DFT results

## C14H18ClNO3 (P-1, No. 2)
r²SCAN+rVV10 results
nearest-neighbour bond length d(H–N): 1.02 Å
nearest-neighbour bond length d(C–H): 1.08 Å
nearest-neighbour bond length d(C–O): 1.21 Å
nearest-neighbour bond length d(C–N): 1.37 Å
nearest-neighbour C–C distance: 1.38 Å
nearest-neighbour bond length d(C–Cl): 1.75 Å

## WMnRh2 (I4/mmm)
r2SCAN results
V_zz(W): 0.76 ×10²¹ V/m²
electric field gradient asymmetry η at the tungsten nucleus: 0.00
V_zz(Mn): 2.05 ×10²¹ V/m²
electric field gradient asymmetry η at the manganese nucleus: 0.00
absolute value of eQV_zz/h at the manganese nucleus: 16.4 MHz
highest NQR transition frequency for Mn: 4.91 MHz

## Pt2CuZn (Fm-3m, No. 225)
r2SCAN results
ε″ (interband, 3 eV): 11
ε″ (interband, 5 eV): 6.9

## Ba2AuBi2 (C2/m)
HSE06 results
calculated band gap E_g: 0.00 eV

## Sr4GeTeI2 (P2/m, No. 10)
r²SCAN+rVV10 results
nearest-neighbour bond length d(Sr–Ge): 3.02 Å
nearest-neighbour bond length d(Sr–Te): 3.28 Å
nearest-neighbour bond length d(Sr–I): 3.46 Å

## Mn2Pd8In (C2/m, No. 12)
r2SCAN results
V_zz(Mn): -1.17 ×10²¹ V/m²
electric field gradient asymmetry η at the manganese nucleus: 0.11
absolute value of eQV_zz/h at the manganese nucleus: 9.35 MHz
highest NQR transition frequency for Mn: 2.80 MHz
V_zz(In): -3.23 ×10²¹ V/m²
electric field gradient asymmetry η at the indium nucleus: 0.62

## Ce3CdAlS7 (P63, No. 173)
r2SCAN results
per-atom electron population of the occupied S(3p) states: 4.7
centroid of the occupied S 3p PDOS (E_VBM = 0): -3.08 eV

## Mg2PdAu (Fm-3m, No. 225)
r2SCAN results
calculated band gap E_g: 0.00 eV

## BaAgBi3 (Pmn21, No. 31)
r²SCAN+rVV10 results
ε″ (interband, 3 eV): 12
ε″ (interband, 5 eV): 6.0

## C12H13FO4 (P21, No. 4)
r²SCAN+rVV10 shifted to the HSE06 gap results
zero-frequency electronic refractive index: 1.67
clamped-ion dielectric permittivity ε(∞): 2.80
n at 589 nm: 1.71
double refraction at long wavelengths: 0.231
birefringence Δn at 589 nm: 0.266
ν_d: 28

## K2Tl2MnO6 (C2/m, No. 12)
r²SCAN shifted to the HSE06 gap results
index of refraction at 589 nm for light polarized perpendicular to the ab-plane: 2.03
n_a(589 nm): 2.40
index of refraction for b-polarized light (589 nm): 2.43

## K2MgPuSe4 (P2/m)
r²SCAN+rVV10 shifted to the HSE06 gap results
refractive index at 41° from [001] at a wavelength of 589 nm: 2.37
index of refraction for b-polarized light (589 nm): 2.65
real part of the refractive index at 589 nm with the electric field 23° off the a axis: 2.96

## Mg2Ag5Ga (Pbam, No. 55)
r2SCAN results
cell volume per atom: 17.3 A^3/atom

## In6SnBr8 (R-3)
r²SCAN+rVV10 results
calculated band gap E_g: 2.43 eV

## Y3NiRh2 (P-3m1, No. 164)
r2SCAN results
D(E_F): 0.51 per eV per atom

## K2Cu3FeF12 (P-1, No. 2)
r²SCAN+U results
nearest-neighbour bond length d(Cu–F): 1.86 Å
nearest-neighbour bond length d(Fe–F): 1.86 Å
nearest-neighbour bond length d(K–F): 2.54 Å

## AuPb3 (I-42m)
r2SCAN results
shear modulus: 11.9 GPa
Young's modulus (Y): 33.3 GPa
Poisson's ratio ν: 0.40
density: 12.4 g/cm3
bulk modulus −V(∂P/∂V): 53.7 GPa
universal anisotropy index A^U: 0.45
experiment: density = 12.8 g/cm³ (tetragonal)

## BaBi2O5 (Cmcm, No. 63)
r2SCAN results
reflectivity at 450 nm: 17 %
reflectivity at 550 nm: 18 %
reflectivity at 633 nm: 31 %
reflectivity at 650 nm: 32 %

## C3H5N5O6 (P-1, No. 2)
r²SCAN+rVV10 results
effective mass of electrons at an angle of 6° to the crystallographic b axis: 20 m0

## BaCu4Al2 (I4/mcm, No. 140)
r2SCAN results
colour parameter L*: 75
a* (CIELAB colour): 1
CIELAB yellow-blue coordinate b*: 1
colour coordinate C* (CIELAB): 1

## K5CoO2Se (P4/mmm, No. 123)
r²SCAN+rVV10 results
energy separation to the next valence band of the same spin: 0.01 eV

## GdTeAt (Pmmn, No. 59)
r²SCAN+rVV10 results
net magnetization: 0.00 μ_B/atom

## copper metasilicate (CuSiO3) (Pmma, No. 51)
r²SCAN+rVV10 results
hole mass along the a-axis: 3.2 m0

## La3MgAlTe7 (P63, No. 173)
r²SCAN+rVV10 shifted to the HSE06 gap results
zero-frequency electronic refractive index: 2.97
clamped-ion dielectric permittivity ε(∞): 8.84
n at 589 nm: 3.44
double refraction at long wavelengths: 0.008
birefringence Δn at 589 nm: 0.011
threshold energy for direct absorption of 1 per micrometer: 2.39 eV